formula & space group & functional & result \\
\hline
rhombohedral sodium azide & - & r2SCAN, quasi-harmonic to first order & average Grüneisen parameter at 300 K (r2SCAN) 1.22 \\
YAgO2 & P63/mmc & r2SCAN, quasi-harmonic to first order & average Grüneisen parameter at 300 K (r2SCAN) 0.59; (∂P/∂T)_V at 300 K (r2SCAN) 1.23 MPa/K; αa (300 K, r2SCAN) 4.6 ppm/°C; r2SCAN b-axis CTE at 300 K 4.6 ppm/°C; c-axis CTE at 300 K (r2SCAN) 1.9 ppm/°C \\
Mg1 O1 Y1 & Cmce & r2SCAN, quasi-harmonic to first order & average Grüneisen parameter at 300 K (r2SCAN) 1.29 \\
N5 O1 P1 Si3 & P1 & r2SCAN, quasi-harmonic to first order & average Grüneisen parameter at 300 K (r2SCAN) 0.27; (∂P/∂T)_V at 300 K (r2SCAN) 0.51 MPa/K \\
N4 Rh1 Sc6 & I4/mmm & r2SCAN, quasi-harmonic to first order & average Grüneisen parameter at 300 K (r2SCAN) 1.53 \\